Computed values

Formula; Symmetry; Method; net magnetic moment μ [μB per atom]
Sr2SnTe3; P-3m1; r2SCAN+rVV10; 0.00
KAlTe2; #15; r2SCAN+rVV10; 0.00